| Crystal | Space group | System | Theory | Theoretical electronic band gap [eV] | experiment |
|---|---|---|---|---|---|
| Ir3CuAl4 | P2/m | - | DFT (PBEsol) | 0.0 | - |
| PuS | P63/mmc, No. 194 | started as wurtzite | SOGGA | 0.0 | PuS (Fm-3m): band gap 0.24 eV |